Computed values

We ran r²SCAN+rVV10 on SrTiO3 with the perovskite structure ((001) film at +0.5% biaxial strain, space group Ima2, pseudocubic axes a ≤ b) (remark: not checked against measurements; the cell is polar, so this may be a frozen ferroelectric's response; its symmetry isn't settled; omits the quantum motion that keeps real SrTiO3 non-polar) and found that its ionic polarization from formal charges is 12.8 μC/cm².